Calculated properties

low-density amorphous InGaZnO4 (5.24 g/cm³), O atom (bonded to 2 In and 1 Zn; 3.50 Å from the defect) at interstitial H (charge +1; as a hydroxyl; nearest metals Ga at 2.3 Å, Zn at 2.6 Å, Zn at 2.8 Å, Ga at 3.3 Å and In at 3.5 Å)
functional: r2SCAN meta-GGA
remark: not checked against measurements; a learned potential made the glass; without the cell's charged background, about 0.2 eV higher per unit of positive charge; with the core hole its sign may differ
ΔE_B(O 1s, initial state) with respect to the pristine-film O average: -0.11 eV
initial-state chemical shift of the O 1s XPS binding energy from the same atom's defect-free value: 0.14 eV